First-principles data

4H-SiC, Au_C defect, 4H phase, 1×10²⁰ cm⁻³ defects on C h sites, charge state +3, without free-carrier scattering, orientationally averaged by HSE06 (partly with r²SCAN force constants) + T-matrix and Boltzmann transport (remark: the same calculation in r2SCAN missed its lab check on dopants that give free carriers; the defect's scattering is probably a little low; from a small supercell, whose images affect the defect strongly) → lattice thermal conductivity at 300 K (free paths limited by boundaries to 20 nm) 24.8 W/(m K), lattice thermal conductivity at 300 K (free paths limited by boundaries to 100 nm) 53.3 W/(m K), lattice thermal conductivity at 300 K (free paths limited by boundaries to 1000 nm) 90.3 W/(m K)